Calculated properties

Calculations on In$_{2}$O$_{3}$ (cubic, Ia-3) with 6.25% Se occupancy of the In sublattice (1.9×10²¹ cm⁻³) (periodic supercell, dopant charge state q = 0, site next to 6 O, undoped r2SCAN cell parameters, site point group 1, SOC not included) with r2SCAN (remark: not checked against measurements; another form is close in energy, and other methods may prefer it) yield a doped-to-undoped band velocity ratio at the Fermi surface, corrected for supercell band folding of 0.88, a fraction of spectral weight remaining in the unfolded band at the Fermi surface (FS) of 84 %, a Se contribution to the band at the Fermi level of 3.1 % and a host band weight on the substitution site before doping (at the Fermi surface) of 3.4 %.
Calculations on rutile GeO2 (P42/mnm) with Ta on 6.25% of the Ge sites (2.2×10²¹ cm⁻³) (periodic array of neutral dopants, at the undoped r2SCAN lattice, no spin-orbit coupling) with HSE06 on r²SCAN geometries (remark: not checked against measurements) yield a relative conduction band velocity at E$_{F}$ assuming one electron per dopant (doped over undoped, with the dopant-array band-folding correction) of 0.98, a spectral weight of the unfolded conduction band at the level corresponding to one electron per dopant of 91 %, a Ta contribution to the conduction band at the energy reached by filling it with one electron per dopant of 1.2 % and a projection of the pristine host conduction band onto the atom the dopant replaces, at the Fermi energy assuming one electron per dopant of 3.4 %.
Calculations on cubic SrTiO$_{3}$:Si (Pm-3m) with Si_Ti on 3.7% of Ti sites, 6.2×10²⁰ cm⁻³ (periodically repeated neutral dopants, lattice constants fixed at the undoped r2SCAN values, no SOC) with LAK on r²SCAN geometries (remark: not checked against measurements) yield a relative conduction band velocity at E$_{F}$ assuming one electron per dopant (doped over undoped, with the dopant-array band-folding correction) of 0.99, a spectral weight of the unfolded conduction band at the level corresponding to one electron per dopant of 92 %, a Si contribution to the conduction band at the energy reached by filling it with one electron per dopant of 0.0 % and a projection of the pristine host conduction band onto the atom the dopant replaces, at the Fermi energy assuming one electron per dopant of 3.6 %.
With r2SCAN, we obtain for cubic ZnS (F-43m) with Br on 3.12% of the S sites (8.0×10²⁰ cm⁻³) (periodic array of neutral dopants, at the undoped r2SCAN lattice, no spin-orbit coupling) (remark: not checked against measurements) a doped-to-undoped band velocity ratio at the Fermi surface, corrected for supercell band folding of 0.99, a fraction of spectral weight remaining in the unfolded band at the Fermi surface (FS) of 97 %, a Br contribution to the band at the Fermi level of 1.6 % and a host band weight on the substitution site before doping (at the Fermi surface) of 1.7 %.
Calculations on BP (F-43m) with a substitutional carbon concentration of 2.7×10²¹ cm⁻³ (6.25% of the phosphorus sublattice) (periodically repeated neutral dopants, lattice constants fixed at the undoped r2SCAN values, no SOC) with LAK on r²SCAN geometries (remark: not checked against measurements) yield a doped-to-undoped band velocity ratio at the Fermi surface, corrected for supercell band folding of 0.99, a fraction of spectral weight remaining in the unfolded band at the Fermi surface (FS) of 97 %, a C contribution to the band at the Fermi level of 4.3 % and a host band weight on the substitution site before doping (at the Fermi surface) of 3.6 %.
Calculations on hexagonal SiC (4H, P6₃mc) with 3.0×10²¹ Cd atoms/cm³ occupying 6.25% of the Si positions (ordered neutral h-site dopants, 4 C neighbors, undoped-host lattice (r2SCAN), site sym. 3m, w/o SOC) with HSE06 on r²SCAN geometries (remark: not checked against measurements; another form is close in energy, and other methods may prefer it) yield a valence-band velocity renormalisation factor relative to the pristine band, unfolded, at one hole per dopant of 0.73, a retained spectral weight of the unfolded valence band at the energy corresponding to one hole per dopant of 61 %, a Cd share of the valence band at the Fermi level for one hole per dopant of 0.9 % and a share of the band on the replaced atom before doping, valence band, at the level that one hole per dopant would reach of 1.8 %.
Calculations on rutile GeO2 (P42/mnm) with Sn on 2.08% of the Ge sites (7.5×10²⁰ cm⁻³) (periodic array of neutral dopants, at the undoped r2SCAN lattice, no spin-orbit coupling) with LAK on r²SCAN geometries (remark: not checked against measurements) yield a relative conduction band velocity at E$_{F}$ assuming one electron per dopant (doped over undoped, with the dopant-array band-folding correction) of 1, a spectral weight of the unfolded conduction band at the level corresponding to one electron per dopant of 99 %, a Sn contribution to the conduction band at the energy reached by filling it with one electron per dopant of 0.9 % and a projection of the pristine host conduction band onto the atom the dopant replaces, at the Fermi energy assuming one electron per dopant of 1.2 %.
With LAK on r²SCAN geometries, we obtain for tin-doped InSb (F-43m) with a dopant concentration of 9.0×10²⁰ atoms/cm³ (6.25% of the indium replaced) (ordered neutral dopants, r2SCAN+rVV10 lattice parameters of the pristine host, spin-orbit coupling neglected) (remark: not checked against measurements; the mass is rough, as the band is strongly mixed) a doped-to-undoped band velocity ratio at the Fermi surface, corrected for supercell band folding of 1.
Calculations on MgZnO2 (Pmc21) with Ta on 6.25% of the Mg sites (1.3×10²¹ cm⁻³) (ordered alloy, periodic array of neutral dopants, at the undoped r2SCAN lattice, site symmetry 1, no spin-orbit coupling) with TASK on r²SCAN geometries (remark: not checked against measurements; another form is close in energy, and other methods may prefer it) yield a doped-to-undoped band velocity ratio at the Fermi surface, corrected for supercell band folding of 0.73, a fraction of spectral weight remaining in the unfolded band at the Fermi surface (FS) of 72 %, a Ta contribution to the band at the Fermi level of 22 % and a host band weight on the substitution site before doping (at the Fermi surface) of 0.5 %.
With LAK on r²SCAN geometries, we obtain for BAs (F-43m) with a substitutional beryllium concentration of 2.3×10²¹ cm⁻³ (6.25% of the boron sublattice) (periodically repeated neutral dopants, lattice constants fixed at the undoped r2SCAN values, no SOC) (remark: not checked against measurements) a doped-to-undoped band velocity ratio at the Fermi surface, corrected for supercell band folding of 0.98, a fraction of spectral weight remaining in the unfolded band at the Fermi surface (FS) of 84 %, a Be contribution to the band at the Fermi level of 5.6 % and a host band weight on the substitution site before doping (at the Fermi surface) of 2.8 %.
With TASK on r²SCAN geometries, we obtain for MgZnO$_{2}$ (Pmc21) with 12.5% of the Zn sites occupied by Hf (2.6×10²¹ cm⁻³) (non-SOC calculation, ordered alloy host at its undoped r2SCAN lattice constants, periodic neutral impurity array) (remark: not checked against measurements; the host is distorted throughout the cell) a relative conduction band velocity at E$_{F}$ assuming one electron per dopant (doped over undoped, with the dopant-array band-folding correction) of 0.70, a spectral weight of the unfolded conduction band at the level corresponding to one electron per dopant of 64 %, a Hf contribution to the conduction band at the energy reached by filling it with one electron per dopant of 3.8 % and a projection of the pristine host conduction band onto the atom the dopant replaces, at the Fermi energy assuming one electron per dopant of 4.3 %.
Calculations on chlorine-doped ZnTe (F-43m) with a dopant concentration of 5.6×10²⁰ atoms/cm³ (3.12% of the tellurium replaced) (ordered neutral dopants, r2SCAN+rVV10 lattice parameters of the pristine host, spin-orbit coupling neglected) with TASK on r²SCAN geometries (remark: not checked against measurements) yield a doped-to-undoped band velocity ratio at the Fermi surface, corrected for supercell band folding of 0.91, a fraction of spectral weight remaining in the unfolded band at the Fermi surface (FS) of 83 %, a Cl contribution to the band at the Fermi level of 3.6 % and a host band weight on the substitution site before doping (at the Fermi surface) of 1.4 %.
With LAK on r²SCAN geometries, we obtain for In$_{2}$O$_{3}$ in the Ia-3 structure with 2.08% substitution of O by I (9.5×10²⁰ cm⁻³) (periodically repeated neutral dopants, lattice constants fixed at the undoped r2SCAN values, no SOC) (remark: not checked against measurements) a doped-to-undoped band velocity ratio at the Fermi surface, corrected for supercell band folding of 0.99, a fraction of spectral weight remaining in the unfolded band at the Fermi surface (FS) of 94 %, an I contribution to the band at the Fermi level of 1.5 % and a host band weight on the substitution site before doping (at the Fermi surface) of 0.9 %.
Calculations on Ga-doped wurtzite CdS (P6₃mc) with Ga on 2.78% of the Cd sites (5.5×10²⁰ cm⁻³) (ordered neutral dopants, r2SCAN+rVV10 lattice parameters of the pristine host, spin-orbit coupling neglected) with LAK on r²SCAN geometries (remark: not checked against measurements) yield a doped-to-undoped band velocity ratio at the Fermi surface, corrected for supercell band folding of 0.99, a fraction of spectral weight remaining in the unfolded band at the Fermi surface (FS) of 90 %, a Ga contribution to the band at the Fermi level of 6.4 % and a host band weight on the substitution site before doping (at the Fermi surface) of 1.3 %.
Calculations on La-doped InGaZnO$_{4}$ (R3m, 6.25% of In sites, 7.7×10²⁰ cm⁻³) (crystalline, Ga and Zn in distinct layers, ordered neutral dopants, lattice constants fixed at pristine r2SCAN values, SOC neglected) with r2SCAN (remark: not checked against measurements) yield a relative conduction band velocity at E$_{F}$ assuming one electron per dopant (doped over undoped, with the dopant-array band-folding correction) of 1.01, a spectral weight of the unfolded conduction band at the level corresponding to one electron per dopant of 96 %, a La contribution to the conduction band at the energy reached by filling it with one electron per dopant of 0.2 % and a projection of the pristine host conduction band onto the atom the dopant replaces, at the Fermi energy assuming one electron per dopant of 1.8 %.
Calculations on InAs (F-43m) with Cl on 3.12% of the As sites (5.6×10²⁰ cm⁻³) (periodic array of neutral dopants, at the undoped r2SCAN+rVV10 lattice, site symmetry mm2, no spin-orbit coupling) with r2SCAN (remark: not checked against measurements; the host is distorted throughout the cell) yield a relative conduction band velocity at E$_{F}$ assuming one electron per dopant (doped over undoped, with the dopant-array band-folding correction) of 0.83, a spectral weight of the unfolded conduction band at the level corresponding to one electron per dopant of 75 %, a Cl contribution to the conduction band at the energy reached by filling it with one electron per dopant of 0.4 % and a projection of the pristine host conduction band onto the atom the dopant replaces, at the Fermi energy assuming one electron per dopant of 1.1 %.
With HSE06 on r²SCAN geometries, we obtain for Zn$_{2}$SnO$_{4}$ (P$_{4122}$), with 12.5% of Zn replaced by Ce (3.1 × 10^21 cm^-3) (ordered neutral dopants, site CN = 4 (O neighbors), undoped-host lattice (r2SCAN), w/o SOC) (remark: not checked against measurements) a doped-to-undoped band velocity ratio at the Fermi surface, corrected for supercell band folding of 1.06, a fraction of spectral weight remaining in the unfolded band at the Fermi surface (FS) of 87 %, a Ce contribution to the band at the Fermi level of 2.5 % and a host band weight on the substitution site before doping (at the Fermi surface) of 3.3 %.
With r2SCAN, we obtain for hexagonal SiC (4H, P6₃mc) with 3.0×10²¹ Pb atoms/cm³ occupying 6.25% of the Si positions (ordered neutral h-site dopants, 4 C neighbors, undoped-host lattice (r2SCAN), site sym. 3m, w/o SOC) (remark: not checked against measurements; another form is close in energy, and other methods may prefer it) a relative conduction band velocity at E$_{F}$ assuming one electron per dopant (doped over undoped, with the dopant-array band-folding correction) of 0.95, a spectral weight of the unfolded conduction band at the level corresponding to one electron per dopant of 88 %, a Pb contribution to the conduction band at the energy reached by filling it with one electron per dopant of 3.5 % and a projection of the pristine host conduction band onto the atom the dopant replaces, at the Fermi energy assuming one electron per dopant of 4.6 %.
Calculations on R3m InGaZnO$_{4}$ with 11.1% of the Zn atoms replaced by V (1.4×10²¹ cm⁻³) (crystalline, Ga and Zn in distinct layers, ordered neutral dopants, lattice constants fixed at pristine r2SCAN values, SOC neglected) with TASK on r²SCAN geometries (remark: not checked against measurements; the mass is rough, as the band is strongly mixed) yield a doped-to-undoped band velocity ratio at the Fermi surface, corrected for supercell band folding of 0.87.